[r2SCAN+rVV10] monoclinic ordered Cd0.375Zn0.625Br2 in C2: enthalpy of formation = -0.99 eV atom⁻¹
[HSE06] rhombohedral LiZr2RhIrCuSn2 in R3m: calculated lowest direct bandgap = 1.05 eV
[r2SCAN] VW2Mo2 in C2/m: net magnetic moment μ = 0.00 μB/atom
[PBEsol] stolzite (PbWO4), temperature: 300: PBEsol phonon thermal conductivity in the c direction at 300 K from the Boltzmann transport equation = 1.34 W/mK
[r2SCAN] orthorhombic intermetallic Fe3Co3Ga2 in Pmmm: maximum local magnetic moment = 2.95 μB, magnetization = 1.50 T, absolute spin polarisation at the Fermi level = 12 %, magnetic energy difference ΔE = E_other − EFM (lowest-energy other order) = 97 meV per magnetic atom
[r2SCAN] PdSi12As6 in R-3: shear modulus μ = 30 GPa, elastic modulus (E) = 78 GPa
[r2SCAN+U] Na6Cu3Ti2SnO12 in C2/m: bulk elastic modulus = 110 GPa
[r2SCAN+rVV10] orthorhombic rubidium telluride Rb2Te5 in P212121: volume per atom = 38.5 Å3/atom
[r2SCAN, with independent particles] tetragonal yttrium iridium germanide Y2Ir3Ge5 in P4mm: film k at 193 nm = 2.20, refractive index n of the film at 193 nm = 1.78, absorber thickness for OD = 3 at λ = 193 nm = 49 nm
[rev-vdW-DF2] orthorhombic palladium oxide PdO2 in Pnnm: mass per unit volume = 7.23 g/cm³, ΔE vs. competing phases = -29 meV per atom [experimental value: PdO2 (rutile, P42/mnm): density = 7.44 g/cm³ (powder, pycnometric)]
[HSE06+D3] MgIn4Se6 in P-3m1: net magnetic moment μ = 0.00 μB/atom
[an independent-particle absorption spectrum (r2SCAN, shifted to HSE06's gap)] monoclinic bismuth scandium oxide BiScO4 in P2/c: calculated absorption onset offset E_onset − Eg = 0.24 eV
[r2SCAN+rVV10] triclinic ordered Cs1.5Rb0.5Te1.5S1.5 in P1, (1 0 0) surface: surface energy per unit area = 0.26 J/m²
[r2SCAN] hexagonal intermetallic Li2PtIn in P63/mmc: bulk elastic modulus = 62 GPa
[PBEsol] orthorhombic lead tantalum oxide PbTa2O6 in Pnma, (1 0 1) surface: surface energy per unit area = 0.68 J/m²
[r2SCAN] CuHg2AlTe4 in P2221, temperature: 300: direction-averaged phonon thermal conductivity of the isotopically pure crystal at 300 K from the Boltzmann transport equation with r2SCAN = 0.63 W/mK, r2SCAN four-phonon scattering fraction for heat-carrying modes at 300 K = 39 %, phonon mean free path at 50% cumulative lattice thermal conductivity at 300 K (BTE, r2SCAN) = 7.8 nm